With harmonic transition-state theory on rev-vdW-DF2, we obtain for the elementary step *Al(CH3)2 + *MoO2I2 → *Al(CH3)2I + *MoO2I on the Mo(321) surface (remark: this method missed its lab check on barriers; the barrier may be too low, as DFT didn't follow the whole path; only an estimate, as no saddle converged) a log10 of the forward rate constant in s⁻¹ (200 °C, per site at unit coverages) of 6.8, a log10 of the forward rate constant in s⁻¹ (300 °C, per site at unit coverages) of 7.7 and a log10 of the forward rate constant in s⁻¹ (400 °C, per site at unit coverages) of 8.4. Calculations on cyclo[C(CHCH2)CH(O)CHCHCHCH]* + O* → cyclo[C(CHCH)CH(O)CHCHCHCH]* + OH* on Ru(10-15) with harmonic transition-state theory on RPBE//rev-vdW-DF2 yield a log10 of the forward rate constant in s⁻¹ (200 °C, per site at unit coverages) of -7.3, a log10 of the forward rate constant in s⁻¹ (300 °C, per site at unit coverages) of -3.8, a log10 of the forward rate constant in s⁻¹ (400 °C, per site at unit coverages) of -1.4 and a log10 of the backward rate constant in s⁻¹ (300 °C, per site at unit coverages) of 0.9. Calculations on CH2CHCHCH2* + O* → CH2CHCCH2* + OH* on Rh(211) with harmonic transition-state theory on r2SCAN+rVV10//rev-vdW-DF2 (remark: the same calculation in rev-vdW-DF2 missed its lab check on barriers; the slab's lower magnetic state isn't used) yield a log10 of the forward rate constant in s⁻¹ (200 °C, per site at unit coverages) of -4.8, a log10 of the forward rate constant in s⁻¹ (300 °C, per site at unit coverages) of -1.9, a log10 of the forward rate constant in s⁻¹ (400 °C, per site at unit coverages) of 0.2 and a log10 of the backward rate constant in s⁻¹ (300 °C, per site at unit coverages) of 0.9.